Q: What does transition-state theory on HSE06-D3(BJ)//r2SCAN+rVV10 give for the reaction Mo(CO)6 → Mo(CO)5* + CO at a full inhibitor layer of ethanethiol (bound by EtSH + OH* → C2H5S* + H2O; 4.5 per nm²), less one molecule per cell, on amorphous Al2O3 with 7.2 OH per nm² (1.11 nm² cell, gas at 10 Pa) (remark: not checked against measurements; one patch of a glass that a learned potential made; the slab has a lower form; with estimated vibrations)?
A: The log10 of the rate constant from the adsorbed state in s⁻¹ at 250 °C is -0.4.

Q: What does transition-state theory on rev-vdW-DF2//r2SCAN+rVV10 give for the reaction O-[C4H12NSi]* + Ru(EtCp)2 → O-Ru(EtCp)* + [C4H12NSi]EtCp (Ru(EtCp)2 = bis(ethylcyclopentadienyl)ruthenium) at a full inhibitor layer of bis(dimethylamino)dimethylsilane (bound by SiMe2(NMe2)2 + H* → SiC4H12N* + C2H7N; 2.1 per nm²) on amorphous SiO2 with 4.1 OH per nm² (1.45 nm² cell, gas at 10 Pa) (remark: not checked against measurements; from a constrained structure, not a true saddle; one patch of a glass that a learned potential made; the slab has a lower form; with estimated vibrations)?
A: The log10 of the rate constant from the adsorbed state in s⁻¹ at 250 °C is -29.4.

Task: estimate the transition-state theory on rev-vdW-DF2//r2SCAN+rVV10 result for the reaction Ru(EtCp)(NC4H4) → Ru(EtCp)* + NC4H4* (Ru(EtCp)(NC4H4) = (ethylcyclopentadienyl)(pyrrolyl)ruthenium) on clean Ru(0001) (1.01 nm² supercell, gas pressure 10 Pa) (remark: this method missed its lab check on sticking probabilities; a higher saddle may lie on the way; crowded by its periodic images; the adsorbed molecule has a nearly broken bond).
Answer: log10 of the rate constant from the adsorbed state in s⁻¹ at 250 °C 6.2

Q: What does transition-state theory on ωB97M-V//r2SCAN+rVV10 give for the reaction [CHO2]* + MoO2Cl2 → Cl* + [CHO2]MoO2Cl at a full inhibitor layer of HCOOH (bound by HCOOH + NH2* → CHO2* + NH3; 4.3 per nm²), less one molecule per cell, on NH₂/NH-terminated amorphous Si₃N₄ (4.3 NH₂/nm², 4.3 NH/nm²) (1.16 nm² supercell, gas pressure 10 Pa) (remark: not checked against measurements; an unconfirmed saddle; its edge-sharing tetrahedra may be unusually reactive; one patch of a glass that a learned potential made; the slab has a lower form; with estimated vibrations)?
A: The log10 of the rate constant from the adsorbed state in s⁻¹ at 400 °C is -0.9.

Task: estimate the transition-state theory on rev-vdW-DF2//r2SCAN+rVV10 result for the reaction Hf(NEtMe)4 → Hf(NEtMe)3* + NEtMe* (Hf(NEtMe)4 = tetrakis(ethylmethylamido)hafnium) at a full inhibitor layer of butanal (bound by butanal → C4H7O* + ½ H2; 4.0 per nm²) on clean W(110) (1.48 nm² supercell, gas pressure 10 Pa) (remark: not checked against measurements; from a constrained structure, not a true saddle; the inhibitors move aside, over an unknown barrier; with estimated vibrations).
Answer: log10 of the rate constant from the adsorbed state in s⁻¹ at 250 °C -31.4

Q: What does transition-state theory on ωB97M-V//r2SCAN+rVV10 give for the reaction O-H* + Hf(MeCp)2Me2 → O-Hf(MeCp)2Me* + CH4 (Hf(MeCp)2Me2 = dimethylbis(methylcyclopentadienyl)hafnium) at a full inhibitor layer of aniline (bound by aniline + OH* → C6H6N* + H2O; 4.2 per nm²), less one molecule per cell, on amorphous HfO₂ film surface with an areal OH density of 6.7/nm² (1.19 nm² supercell, gas pressure 10 Pa) (remark: not checked against measurements; a surface atom is drawn up, over an unknown barrier; an unconfirmed saddle; one patch of a glass that a learned potential made; with estimated vibrations)?
A: The log10 of the rate constant from the adsorbed state in s⁻¹ at 250 °C is -9.5.